{"compound": "monoclinic ZrO₂", "space_group": "P2₁/c", "system": "complex formed by C at the O position and H at an interstitial site, charge +1, at a 3-fold site of O, C1 symmetry, local vibrational mode: the highest of 3, mainly a stretch of C-H", "method": "DFT (r2SCAN)", "change in harmonic wavenumber upon deuteration at the defect's H site [cm-1]": -830.6, "harmonic H/D frequency ratio with the defect's H replaced by D": 1.366, "Δω_harm (¹²C→¹³C at defect C) [cm-1]": -8.3}
{"compound": "diamond cubic Si", "space_group": "Fd-3m", "system": "Pt on Si's site next to interstitial C, charge +1, Cs symmetry, local vibrational mode: the 2nd highest of 2", "method": "DFT (r2SCAN)", "Δω_harm (¹²C→¹³C at defect C) [cm-1]": -19.6}
{"compound": "4H-SiC", "space_group": "P6₃mc", "system": "complex formed by interstitial C and interstitial C, 4H polytype, charge 0, Cs symmetry, local vibrational mode: the 5th highest of 7", "method": "DFT (r2SCAN)", "remark": "may lie within the host's longitudinal optical band", "harmonic vibrational frequency shift on substituting ¹³C for both ¹²C atoms of the defect [cm-1]": -4.7}
{"compound": "α-Al₂O₃", "system": "complex formed by C at the O position and H at an interstitial site, charge -1, C1 symmetry, local vibrational mode: the 4th highest of 4, an asymmetric Al-C-Al stretch", "method": "DFT (r2SCAN)", "remark": "its lab check passed, but had no case like this; may lie within the host's longitudinal optical band", "change in harmonic wavenumber upon deuteration at the defect's H site [cm-1]": -6.3, "harmonic H/D frequency ratio with the defect's H replaced by D": 1.007, "Δω_harm (¹²C→¹³C at defect C) [cm-1]": -17.3}
{"compound": "hexagonal GaN", "system": "complex formed by B at the Ga position and Zn at the Ga position, charge -1, C1 symmetry, local vibrational mode: the 2nd highest of 8", "method": "DFT (r2SCAN)", "remark": "may lie within the host's longitudinal optical band", "isotopic shift Δν in the harmonic approximation (¹⁰B relative to ¹¹B at the B atom of the defect) [cm-1]": 11.8}
{"compound": "InGaZnO4", "space_group": "P2/m", "system": "Al on Ga's site next to interstitial H, Ga and Zn ordered in rows, charge +1, C1 but nearly Cs symmetry, local vibrational mode: the 3rd highest of 4", "method": "DFT (r2SCAN)", "remark": "its lab check passed, but had no case like this; may lie within the host's longitudinal optical band", "change in harmonic wavenumber upon deuteration at the defect's H site [cm-1]": -2.5, "harmonic H/D frequency ratio with the defect's H replaced by D": 1.003}
{"compound": "beta-Si3N4", "space_group": "P63/m", "system": "Mg on Si's site next to Ti on Si's site, charge -2, C1 symmetry, local vibrational mode: the 4th highest of 4, mostly of atoms other than the defect's Mg, in a phonon gap", "method": "DFT (r2SCAN)", "remark": "its lab check passed, but had no case like this", "harmonic wavenumber shift Δν̃ of the ²⁶Mg-labelled defect relative to the ²⁴Mg defect [cm-1]": -0.8}
{"compound": "monoclinic HfO₂", "space_group": "P2₁/c", "system": "complex formed by C at the O position and S at the O position, charge -2, at a 4-fold site of O and a 3-fold site of O, C1 symmetry, local vibrational mode: the only one", "method": "DFT (r2SCAN)", "remark": "its lab check passed, but had no case like this; may lie within the host's longitudinal optical band", "Δω_harm (¹²C→¹³C at defect C) [cm-1]": -27.0}
{"compound": "quartz (SiO₂)", "space_group": "P3₂21", "system": "complex formed by C at the O position and H at an interstitial site, charge +1, C1 symmetry, local vibrational mode: the only one, mainly a stretch of C-H", "method": "DFT (r2SCAN)", "change in harmonic wavenumber upon deuteration at the defect's H site [cm-1]": -828.8, "harmonic H/D frequency ratio with the defect's H replaced by D": 1.362, "Δω_harm (¹²C→¹³C at defect C) [cm-1]": -9.0}